Calculated properties

cadmium hydroxybromide (P6_3mc) | DFT (r2SCAN) | enthalpy of formation -1.14 eV atom⁻¹
Mg2CdAs2 (P3m1) | DD-RSH-CAM with spin-orbit coupling | calculated lowest direct band-to-band transition energy minus band gap in DD-RSH-CAM 0.10 eV
Mn2SbI (R-3m) | r2SCAN+rVV10 | largest atom-resolved magnetic moment 4.30 μB | magnetisation μ0M 0.00 T | energy of the lowest non-ferromagnetic order relative to the ferromagnetic state -101 meV per magnetic atom
Bi2CdTiO6 (R3) | hybrid DFT (HSE06) | total magnetic moment per atom 0.00 μB per atom
NaNbN2 (R-3m) | a learned potential, harmonic, on a structure that the potential relaxed and DFT didn't | minimum optical mode frequency at Γ from a machine-learning force field (MLFF, imaginary modes negative) -137 1/cm | ML-potential frequency of the top Gamma-point phonon excluding the LO shift 658 1/cm | phonon ω_min over cell-doubling q (ML potential, < 0 if imaginary) -155 1/cm | frequency of the most unstable phonon mode with a machine-learned interatomic potential (negative, or 0 if all modes are stable) -155 1/cm | highest phonon frequency from a machine-learned interatomic potential 730 1/cm
Sr3As11P3 (P2_1) | r2SCAN+rVV10 | static dielectric constant ε0 16.1
AcBN2 (Cmc2_1) | DFT (r2SCAN) | high-frequency dielectric constant ε∞ 5.89 | min ω_opt(Γ) 34 1/cm | ω_max(Γ) with LO–TO splitting 1307 1/cm | mean polar phonon frequency 180 1/cm
sodium tin trichloride (R3c) | hybrid DFT (HSE06) | calculated band gap 4.44 eV
ordered Sn0.5Si0.5F3 (P1) | DFT-PBEsol | static dielectric constant ε0 20.8
lanthanum trialuminide (Pm-3m) | isotropic Eliashberg theory in PBEsol | superconducting Tc within the isotropic approximation to Eliashberg theory 0.6 K
Ti2TcB2 (P4/mbm) | phonons alone in r2SCAN, at 300 K | electron λ_mfp (300 K, r2SCAN) 20.2 nm
BiMnS2Br (C2/m) | r2SCAN+rVV10 | electron effective mass 0.52 m₀
RuC (F-43m) | DFT (r2SCAN) | mass density 8.08 g/cc | decomposition energy ΔEd (compound minus competing phases) 366 meV per atom | cohesive energy 6.58 eV atom⁻¹
NaI3Br3 (Cm) | r2SCAN+rVV10 | mass density 4.29 g/cc | decomposition energy ΔEd (compound minus competing phases) 28 meV per atom | cohesive energy 1.95 eV atom⁻¹
Cs2H6TeO6Cl2 (P2_1/c) | DFT (r2SCAN) | total magnetic moment per atom 0.00 μB per atom
PbFCl-type lead fluoroiodide | r2SCAN, of the electrons alone, at long wavelengths | birefringence 0.373 | refraction index 2.340